Q: What does DD-RSH-CAM give for interstitial O in KNa2O(OH) [I4mm] (remark: further charges may be stable)?
A: The transition level ε(0/2-) measured from the VBM is 4.32 eV and the transition level ε(0/2-) measured down from the CBM is 1.82 eV.

Q: What does r²SCAN+rVV10 with HSE06 band edges give for carbon at an interstitial site in alpha-germanium monotelluride (at the defect's most favorable μ limit)?
A: The ΔHf (EF = E_VBM + Eg/2) is 2.99 eV.

Q: What does r²SCAN give for a randomly mixed alloy of Au0.746Rh0.254 [Fm-3m]?
A: The average Au–Au nearest-neighbor distance is 2.88 Å, the average gold–rhodium nearest-neighbour (NN) separation is 2.85 Å and the average Rh–Rh nearest-neighbor distance is 2.77 Å.

Q: What does HSE06 give for the (0001) surface of HfMo2O8 [P-3m1] (ending in O over Mo, from the bulk band edges)?
A: The valence band maximum below the vacuum level is 9.96 eV.

Q: What does r²SCAN give for a neutral manganese-site vacancy in tetragonal Ba2Mn3Sb2O2 [I4/mmm] (2a site (0, 0, 0), Mn-rich conditions)?
A: The energy of formation with atoms fixed at their unrelaxed positions is 2.60 eV and the change in total magnetization is 6 μ_B.

Q: What does r²SCAN give for Al on Si's site next to interstitial F in diamond cubic Si [Fd-3m]?
A: The pair binding energy (Al(Si)′ + F(i)• -> (Al(Si)-F(i))×, positive = bound) is 1.29 eV.

Task: estimate the DD-RSH-CAM result for interstitial Bi in LuBiO3 [Pnma].
Answer: transition level ε(1+/1-) measured from the VBM 2.77 eV, transition level ε(1+/1-) measured down from the CBM 1.72 eV, transition level ε(1-/3-) measured from the VBM 3.00 eV and transition level ε(1-/3-) measured down from the CBM 1.50 eV

Q: What does HSE06 give for the (101) tetragonal Ba2HfS4 surface [I4/mmm] (outermost layer a half-occupied layer of S, subsurface Ba, from the bulk band edges)?
A: The electron affinity is 3.60 eV.

Task: estimate the HSE06 result for Te vacancy in In2Te3 [I41md] (remark: further charges may be stable).
Answer: transition level ε(2+/0) measured from the VBM 0.37 eV, transition level ε(2+/0) measured down from the CBM 1.54 eV, transition level ε(0/2-) measured from the VBM 1.42 eV and transition level ε(0/2-) measured down from the CBM 0.50 eV

Task: estimate the r²SCAN with HSE06 band edges result for lithium at an interstitial site in vysotskite (palladium(II) sulfide).
Answer: transition level ε(1+/0) measured from the VBM 0.83 eV and transition level ε(1+/0) measured down from the CBM 0.02 eV

Task: estimate the r²SCAN result for the (011) orthorhombic Fe2CoAl surface [Immm] (outermost layer a half-occupied layer of Al, subsurface Fe).
Answer: perpendicular relaxation of the outermost aluminum atoms away from the slab's central plane -0.11 Å

Q: What does r²SCAN give for the (20-1) monoclinic Ba2SrTeO6 surface [C2/m] (outermost layer a half-occupied layer of Sr, subsurface BaO2)?
A: The energy of the lowest unoccupied surface state below the CBM is 1.67 eV and the azimuthally averaged tensile surface stress is 1.3 N/m.